{"compound": "Cs2CoMn2S4", "space_group": "C222", "method": "r2SCAN", "remark": "the magnetic order is undecided", "magnetic moment [μB/atom]": 0.00}
{"compound": "Rb2KMnF6", "space_group": "I4/mmm", "method": "r²SCAN+U", "magnetic moment [μB/atom]": 0.40}
{"compound": "TaNiIr2", "space_group": "P4/mmm", "method": "r2SCAN", "magnetic moment [μB/atom]": 0.00}
{"compound": "Co2BeSi", "space_group": "Fm-3m", "method": "PBEsol", "magnetic moment [μB/atom]": 0.00}
{"compound": "KMgVO4", "space_group": "R-3", "method": "r2SCAN", "magnetic moment [μB/atom]": 0.00}
{"compound": "CeAu4Bi", "space_group": "F-43m", "method": "r2SCAN", "remark": "the magnetic order is undecided", "magnetic moment [μB/atom]": 0.00}
{"compound": "Cr3RhN", "space_group": "Pm-3m", "method": "LDA", "magnetic moment [μB/atom]": 0.00}
{"compound": "ordered BaZr0.5Ti0.5O3", "space_group": "Amm2", "method": "r²SCANh", "magnetic moment [μB/atom]": 0.00}
{"compound": "Hg2As2O3", "space_group": "I213", "method": "r²SCAN+rVV10", "magnetic moment [μB/atom]": 0.00}
{"compound": "ZnSO2", "space_group": "I-42d", "method": "PBE", "magnetic moment [μB/atom]": 0.00}
{"compound": "SrAlSbTe4", "space_group": "P21/c", "method": "r2SCAN", "magnetic moment [μB/atom]": 0.00}
{"compound": "Mn3Ir3Ge2B", "space_group": "P-6", "method": "r2SCAN", "magnetic moment [μB/atom]": 0.00}